Calculated properties

1. Ba2SrPbSe4 (No. 10), neutral missing selenium atom (next to 3 Ba, 2 Pb and 1 Sr), 32 atoms per supercell: HSE calculated largest eigenvalue gap in the neighborhood of the Fermi level 1.474 eV, calculated E_gap (HOMO-LUMO) 1.272 eV
2. In3AsSSe2 (Pmn21), (100) surface, 10.3 Å film: r²SCAN VBM depth below vacuum 5.61 eV
3. HfSnS4 (No. 164): vdW-DF2 calculated largest eigenvalue gap in the neighborhood of the Fermi level 1.082 eV, calculated E_gap (HOMO-LUMO) 1.082 eV
4. ScZnIn2 (Cmcm), (001) surface, 12.4 Å film: mBEEF (remark: doubtful: it includes the strain energy of another functional's geometry) surface energy 0.84 J m⁻²
5. MnSe2O5 (No. 15), neutral selenium self-interstitial, 32 atoms per supercell: HSE largest displacement of a host atom 0.810 Å
6. PtPd2Ag6 (No. 12), gold-for-silver substitution (next to 8 Ag, 1 Pd and 3 Pt), dopant: Au, 16.7%: MS-B86bl density of states within about 0.4 eV of the Fermi energy 0.362 states/eV per atom
7. Ba2PdSn6 (No. 164): HSE density of states within about 0.2 eV of the Fermi energy 0.321 states/eV per atom
8. Ir7Si (No. 225), neutral missing silicon atom, 32 atoms per supercell: r²SCAN (remark: doubtful: the k-mesh, or the interpolation on it, may be too coarse) density of states within about 0.4 eV of the Fermi energy 0.809 states/eV per atom
9. InAl4P2As3 (No. 119), titanium-for-indium substitution, 1 out of 5: HSE calculated largest eigenvalue gap in the neighborhood of the Fermi level 1.945 eV, calculated E_gap (HOMO-LUMO) 1.945 eV, cell spin magnetic moment 1 Bohr magnetons, largest single-site spin moment (m_max) 0.892 Bohr magnetons
10. MgScGa (P-62m): MACE-MPA-0 (machine-learned potential) G_Hill 43.53 GPa, Young's modulus (Voigt–Reuss–Hill average) 107.5 GPa, stiffness matrix element C11 112.8 GPa, stiffness matrix element C12 34.90 GPa, stiffness matrix element C13 52.28 GPa, stiffness matrix element C33 103.2 GPa
11. NbMnFeAl (No. 216), (1 1 0) face, 8.3 Å slab: GGA-PBEsol surface energy 2.56 J m⁻²
12. NiAgCu2In8 (No. 21), cobalt-for-copper substitution (next to 8 In and 2 Ni), 1 out of 6: HSE density of states within about 0.4 eV of the Fermi energy 0.336 states/eV per atom
13. Nb4CrN5 (No. 87), (1 0 0) face, 10.3 Å slab: HSE (remark: doubtful) E_vac − EF 3.18 eV
14. PdNiGe2 (No. 11), (0 1 0) face, 3.5 Å slab: r²SCAN E_vac − EF 5.03 eV
15. IrRhZn4Si2 (No. 187), (11-20) face, 8.1 Å slab: HISS (remark: doubtful: it includes the strain energy of another functional's geometry) surface energy 1.57 J m⁻²
16. double perovskite Ca2AlNbO6, (0 1 0) face, 5.4 Å slab: HSE E_vac − E_CBM 1.34 eV
17. Cr3CoB2 (No. 42): GGA-PBEsol cell volume per atom 8.9 A^3/atom
18. Ra2SrPtO6 (Fm-3m): r²SCAN+SOC density of states within about 0.4 eV of the Fermi energy 0.588 states/eV per atom
19. TbAgTe2 (No. 113): GGA-PBEsol (remark: not the ground state) formation energy from the elements -0.88 eV/atom
20. La7Bi2SbN2 (No. 139), neutral missing lanthanum atom (site 1 of 3), 24 atoms per supercell: HSE density of states within about 0.4 eV of the Fermi energy 0.614 states/eV per atom
21. TaIrGe (No. 216), (1 1 0) face, 12.6 Å slab: WC E_vac − EF 4.53 eV
22. SrRuO3 (Imma): optB88-vdW (remark: doubtful: it includes the strain energy of another functional's geometry) formation energy from the elements -2.20 eV/atom
23. Y6CuBi2 (No. 157), neutral copper-on-yttrium antisite (14-fold site), 27-atom cell, μi = μi(pure element): r²SCAN energy of formation 1.08 eV
24. LiAgCu16 (C2/m): PET-MAD-S 1.6 (machine-learned potential) bulk elastic modulus 121 GPa